Crystal & System & Method & Remark & Mean formation energy per adsorbate (8.5 per nm², against H2O(g) and H2(g)) [eV] \\
\hline
an adlayer of OH on Al/Cu-terminated θ-CuAl2(101) & 1.41 nm² cell & optB88-vdW//rev-vdW-DF2 & not checked against measurements; the surface itself rearranges & -1.46 \\